DFT results

When NaTaO3 [R3c, No. 161] is calculated with r2SCAN meta-GGA, the elastic shear modulus is 79 GPa and the Young's modulus is 199 GPa.

We ran r2SCAN meta-GGA on Cr3Al [P4/mmm, No. 123] and found that its elastic shear modulus is 118 GPa and its Young's modulus is 267 GPa.

When NiAs-type ZrTe [P63/mmc] is calculated with r²SCAN+rVV10, the elastic shear modulus is 60 GPa and the Young's modulus is 151 GPa.

We ran r2SCAN meta-GGA on Sr5Ca3Si4 [Pm] and found that its elastic shear modulus is 23 GPa and its Young's modulus is 57 GPa.

When Zr2Ti3Si4 [P21/c, No. 14] is calculated with r2SCAN meta-GGA, the elastic shear modulus is 109 GPa and the Young's modulus is 263 GPa.

When Sc2RuTl [P4/mmm, No. 123] is calculated with r2SCAN meta-GGA, the elastic shear modulus is 50 GPa and the Young's modulus is 127 GPa.

When α-WO3 [P4/nmm, No. 129] is calculated with r²SCAN+rVV10, the elastic shear modulus is 100 GPa and the Young's modulus is 253 GPa.

When K2Zn3O4 [C2/c, No. 15] is calculated with r2SCAN meta-GGA, the elastic shear modulus is 30 GPa and the Young's modulus is 77 GPa.